Simulation summary

Compound  Symmetry  Method  Density of states within about 0.2 eV of the Fermi level [states/eV per atom]
Ag1 Sb3  Pm-3m  PBEsol  0.619
Co1 Ge1 Ni1 Si1  Pmn2_1  WC  0.324